{"compound": "intermetallic TiZrNi2", "space_group": "No. 38", "method": "r2SCAN", "atomic volume [A^3/atom]": 15.1}
{"compound": "NbF4", "space_group": "I4/mmm", "system": "-2% uniaxial strain along [100]", "method": "vdW-DF2", "atomic volume [A^3/atom]": 13.8}